Simulation summary

Formula	Symmetry	System	Method	Remark	Largest local moment μ_max in the unrelaxed, widely separated halves [μB]
BP	No. 216	cleavage fracture on (111) planes, fracture surfaces ending in B and P layers respectively, originally 1.96 Å apart	r2SCAN	may depend on the slab's thickness	0.32